{"formula": "Er1 Na1 P2 S6", "sg": "P1̄, no. 2", "xc": "r2SCAN", "remark": "4f moments left out", "magnetic moment per atom [μB/atom]": 0.00}
{"formula": "RhPt2", "sg": "I4/mmm", "xc": "r2SCAN", "magnetic moment per atom [μB/atom]": 0.67}
{"formula": "ZnF2", "sg": "Pbcn", "xc": "r2SCAN+rVV10", "magnetic moment per atom [μB/atom]": 0.00}
{"formula": "Br3 C1 Th2", "sg": "C2/m, no. 12", "xc": "r2SCAN+rVV10", "magnetic moment per atom [μB/atom]": 0.00}
{"formula": "Ga1 N2 Zr4", "sg": "P6₃/mmc, no. 194", "xc": "r2SCAN", "magnetic moment per atom [μB/atom]": 0.00}
{"formula": "Ta3SiTe6", "sg": "Pnma", "xc": "r2SCAN+rVV10", "magnetic moment per atom [μB/atom]": 0.00}
{"formula": "Au1 In4 Pt2", "sg": "R3̄m, no. 166", "xc": "r2SCAN", "magnetic moment per atom [μB/atom]": 0.00}
{"formula": "Cu10Sb3", "sg": "P63/m", "xc": "r2SCAN", "magnetic moment per atom [μB/atom]": 0.00}
{"formula": "Cs1 Ga1 P1", "sg": "Immm, no. 71", "xc": "r2SCANh", "magnetic moment per atom [μB/atom]": 0.00}
{"formula": "Y3N2", "sg": "R-3m", "xc": "optB86b-vdW", "magnetic moment per atom [μB/atom]": 0.00}
{"formula": "Ag3 Li1 O32 Ta12", "sg": "P222, no. 16", "xc": "HSE06", "magnetic moment per atom [μB/atom]": 0.00}
{"formula": "Ge4 Ir3 Ni1", "sg": "Pm, no. 6", "xc": "r2SCAN", "magnetic moment per atom [μB/atom]": 0.00}
{"formula": "Pd8TcSe15", "sg": "P1", "xc": "r2SCAN+rVV10", "remark": "the magnetic order is undecided", "magnetic moment per atom [μB/atom]": 0.13}
{"formula": "O5 Si1 V2", "sg": "P1̄, no. 2", "xc": "HSE06", "remark": "the magnetic order is undecided", "magnetic moment per atom [μB/atom]": 0.00}
{"formula": "Mg2ZnTe3", "sg": "Cc", "xc": "r2SCAN", "magnetic moment per atom [μB/atom]": 0.00}
{"formula": "Rh16HfW7O48", "sg": "Fmmm", "xc": "r2SCAN", "remark": "the magnetic order is undecided", "magnetic moment per atom [μB/atom]": 0.03}
{"formula": "C5 Ta5 Zr1", "sg": "Cm, no. 8", "xc": "r2SCAN", "magnetic moment per atom [μB/atom]": 0.00}
{"formula": "Bi5 Hg1 Sr8", "sg": "I4̄, no. 82", "xc": "r2SCAN+rVV10", "magnetic moment per atom [μB/atom]": 0.07}
{"formula": "Al1 B1 Cu2 S4", "sg": "I4̄, no. 82", "xc": "r2SCAN", "magnetic moment per atom [μB/atom]": 0.00}
{"formula": "Bi4 Ca1 Nb4 O18 Pb1", "sg": "Cm, no. 8", "xc": "HSE06", "magnetic moment per atom [μB/atom]": 0.00}
{"formula": "As2 Ba2 Mg1 O8", "sg": "P2₁/c, no. 14", "xc": "SCAN", "magnetic moment per atom [μB/atom]": 0.00}
{"formula": "Bi3 In1 O6", "sg": "R3̄, no. 148", "xc": "r2SCAN", "magnetic moment per atom [μB/atom]": 0.00}
{"formula": "CaPdHg5", "sg": "P4/mmm", "xc": "r2SCAN", "magnetic moment per atom [μB/atom]": 0.00}
{"formula": "Rh4Zn3Al", "sg": "I4/mmm", "xc": "r2SCAN", "magnetic moment per atom [μB/atom]": 0.00}